We ran MS0 on Hg substituting for In (site 2 of 2) in In3AlAs2Sb2 (space group Amm2) (1 in 12) and found that its calculated E_gap (HOMO-LUMO) is 0.000 eV.
We ran DFT-LDA on Cu4Ge2S2TeSe3 (space group P1) (remark: doubtful: it includes the strain energy of another functional's geometry) and found that its ΔH_mix relative to Cu2GeSSe2 (Imm2) and Cu2GeSTe2 (Imm2) is 7.505 meV atom⁻¹.
We ran TASK on O substituting for N in Ti3ZnN (space group P63/mmc) (1 in 6) and found that its N(E) within ~0.4 eV of E_F is 0.374 states/eV per atom.
When Ag2 Cu2 Eu1 Ge4 Sr1 (space group C222) is calculated with MACE-MPA-0 (machine-learned potential), the shear sound speed (polycrystalline) is 2.007 km/s and the Debye characteristic temperature from elastic data is 244.7 K.